Computed values

HfScTa2Ga2 (Imma)
functional: SG4
remark: doubtful
ΔH$_{mix}$ relative to ScTaGa (P4/nmm) and HfTaGa (P4/nmm): 17.62 meV per atom